Simulation summary

According to AMSET (r2SCAN's bands fitted to HSE06's, with spin-orbit coupling), AgRb₅I₄ (space group I4/mmm, tetragonal) has a mobility with 10¹⁹ holes per cm³ at 300 K by AMSET of 2 cm²/(V s).

According to r²SCAN, GaHf₄C₂ (space group Cmcm, orthorhombic) has a formation energy of -0.84 eV per atom.

At the HSE06 with spin-orbit coupling level, germanium disulfide (space group I4̄2d, tetragonal) shows an inversion energy by HSE06 (negative if inverted) of 3.60 eV, a band gap by HSE06 with spin-orbit coupling of 3.38 eV and a topological band gap by HSE06 of 0.00 eV.

According to r²SCAN, BaV2O6 (space group Pbcn) has a shear modulus of 22 GPa and a Young's modulus of 61 GPa.

According to r2SCAN+rVV10, Zr4AuIn3 (space group P4/mmm) has a shear modulus of 55 GPa and a Young's modulus of 141 GPa.

According to r2SCAN+DMFT at 600 K with a fixed double counting, paramagnetic, with an assumed rate for phonons, FeMnB₂ (space group Amm2, orthorhombic) has a resistivity at 600 K by DMFT of 88 μΩ cm.

According to r²SCAN, Fe₅YB₂ (space group P4/mmm, tetragonal) has a formation energy of 0.13 eV per atom.

According to r2SCAN+rVV10, a NbTaB(010) slab (space group Cmcm, orthorhombic) has a surface energy of 3.58 J/m².

According to r²SCAN, diopside (calcium magnesium metasilicate) (space group C2/c, monoclinic) has a reflectance at 58.4 nm by TDDFT of 14.1 %, a reflectance at 30.4 nm by TDDFT of 1.59 %, a depth of absorption at 58.4 nm by TDDFT of 6.7 nm and a depth of absorption at 30.4 nm by TDDFT of 17.2 nm.

According to r²SCAN, a La₃PbO₆(211̄) slab (space group C2/c, monoclinic) has a surface energy of 0.65 J/m².

According to rev-vdW-DF2, silver bismuth telluride (space group R3̄m, rhombohedral) has a density of 8.11 g/cm³, an energy above competing phases of 11 meV/atom and a states at Fermi level of 0.14 per eV per atom. Experiment gives AgBiTe2 (phase not stated) a density of 8.14 g/cm³ (X-ray density).

At the r²SCAN level, Mn₄ZrErSi₄ (space group P4/mmm, tetragonal) shows a volume of 14.9 Å³ per atom.